{"formula": "tetragonal Cs2 Se4 Sn1 Zn1", "sg": "I-42m", "xc": "r2SCAN+rVV10", "density [g/cm³]": 5.05, "cohesive energy [eV/atom]": 3.20}